First-principles data

| Compound | Symmetry | System | Method | Remark | WF [eV] |
|---|---|---|---|---|---|
| tetragonal MgPSn (100) surface | P4/nmm | 13.1 Å film | PBEsol | - | 4.05 |
| tetragonal Ni₄Sn₂Sr (101) surface | I4/mcm | 5.5 Å film | HSE06 | - | 3.63 |
| triclinic ordered Mg₂In₂.₅Ga₀.₅ (100) surface | P1̄ | 10.2 Å film | PBEsol | - | 3.79 |
| monoclinic La₆S₂SbTe₃ (010) surface | C2/m | 19.6 Å film | r2SCAN | - | 2.33 |
| trigonal Ru₃ScSn₂ (101̄0) surface | P3̄m1 | 3.9 Å film | HSE06 | - | 3.14 |
| tetragonal GeRuSi (001) surface | P4/nmm | 10.7 Å film | r2SCAN | doubtful | 4.75 |
| ScIrO4 | P21/c | (001) surface, 10.5 Å film | optPBE-vdW | - | 5.76 |
| tetragonal NbPdTa (100) surface | P4/nmm | 6.5 Å film | HSEsol+SOC | - | 3.93 |